Within r2SCAN, tetragonal ordered SrGa₃.₅Al₀.₅ [No. 115] is found to have a Drude plasma frequency of 4.19 eV, an rms electron group velocity at EF of 8.76 ×10⁵ m/s, an interconnect figure of merit ρλ of 26.2 ×10⁻¹⁶ Ω m², a smallest principal plasma frequency of 2.39 eV, a largest intraband plasma frequency of 4.85 eV and a ρ × λ (best axis) of 20.1 ×10⁻¹⁶ Ω m².

triclinic PuIn₂CsBr₆ [No. 1] was studied in r2SCAN+rVV10, where its magnetic moment equals 0.5 μ_B/atom.

Within r2SCAN, tetragonal CaBa₂Si₄B₂O₁₄ [No. 121] is found to have an average Bader volume of Ba of 25.2 Å^3, an average Bader volume of Ca of 11.9 Å^3, an average Bader volume of Si of 2.8 Å^3, an average Bader volume of B of 1.2 Å^3 and an average Bader volume of O of 16.0 Å^3.

Sr2FeMoO6 [C2/m] was studied in r2SCAN+U, where its ρ_calc equals 5.71 g/cc. In the lab, Sr2FeMoO6 (double perovskite, P4/mmm) shows a density of 5714 kg/m³, or 5.714 g/cm³.

monoclinic CrSr₅N₅ [No. 12] was studied in r2SCAN, where its average Bader charge of Sr equals 1.39 e, its average Bader charge of Cr equals 1.72 e and its average Bader charge of N equals -1.65 e.

Within r2SCAN, SrCaGa4 [Imm2] is found to have a R at λ = 450 nm of 63 %, a R at λ = 550 nm of 58 %, a R at λ = 633 nm of 54 % and a R at λ = 650 nm of 55 %.

rhombohedral NbRbF₆ [No. 148] was studied in r2SCAN, where its calculated bandgap equals 6.2 eV.

orthorhombic NiNb₃C [No. 63] was studied in r2SCAN, where its elastic shear modulus equals 95.3 GPa, its Young's modulus equals 251 GPa, its Poisson's ratio equals 0.31, its ρ_calc equals 8.20 g/cc, its inverse volume compressibility equals 224 GPa and its universal anisotropy factor AU equals 0.27.